Simulation summary

Y2Zn2TaN5 (Cm, monoclinic) by r²SCAN => mass per unit volume 6.91 g/cm³, formation energy with respect to competing phases 51 meV atom⁻¹, cohesive energy of the solid 5.46 eV per atom
gamma-cesium tin bromide by r²SCAN => enthalpy of formation -1.36 eV per atom
OsV2O6 (P-421m, tetragonal) by r²SCAN => net magnetization 0.22 μB per atom
Fe2PdAg (P4/nmm, tetragonal), compare: mixture by BEEF-vdW => formation energy calculated with the BEEF-vdW functional -0.053 eV per atom, σ(ΔEf) over the BEEF-vdW ensemble 0.034 eV per atom, spread of ΔE = E − E(competing-phase mixture) 13 meV atom⁻¹, ensemble fraction with E < E(competing-phase mixture) 44 %
In2TeS5 (P-1, triclinic) by r2SCAN+rVV10 => volume per atom 24.3 Å3/atom
Nb3Fe3C (Fd-3m) by r²SCAN => incompressibility 198 GPa
GeSi2Te5 (C2/m) by r2SCAN+rVV10 => mass per unit volume 4.68 g/cm³, formation energy with respect to competing phases 54 meV atom⁻¹, cohesive energy of the solid 3.30 eV per atom
CoCu2GeAs3 (Imm2, orthorhombic) by r2SCAN+rVV10 => largest local moment 1.45 μ_B, μ_0M_s 0.00 T, abs((N_↑ − N_↓)/(N_↑ + N_↓)) at EF 0.00 %, energetic preference for ferromagnetism over the lowest-lying alternative ordering -7 meV per magnetic atom
titanium monoxide (R-3, rhombohedral) by r2SCAN+U => enthalpy of formation -2.59 eV per atom; vs lab value: TiO (phase not stated): formation enthalpy = -519.7 kJ/mol (298 K)
Hf4TiC5 (I4/m) by r²SCAN => modulus of elasticity in shear 190 GPa, E 453 GPa
Mg3FeInN4 (P21/c, monoclinic) by r²SCAN => enthalpy of formation -0.56 eV per atom
Sc6Ni8Ir8Si7 (Fm-3m, cubic) by r²SCAN => volume per atom 13.8 Å3/atom